DFT results

MgTi2O4 [R3m], wavelength: 633, thickness: 10 / DFT-r2SCAN / redness a*: 26 / yellowness b*: 29 / chroma C*: 39 / share of sunlight that a flat surface absorbs: 65 % / transmittance of daylight through a film 10 nm thick: 97 % / width of the hyperbolic range of photon energy: 0.29 eV